Calculated properties

O vacancy near the interface of HfO2/SiO2 on Si(001) (model 2), 0.0 Å into the silicon from its upper (001) interface with SiO2 (interface 1) by HSE06 (remark: one site in one model; shallow levels aren't counted) → thermodynamically stable charge state across the entire band gap of Si 0.00 e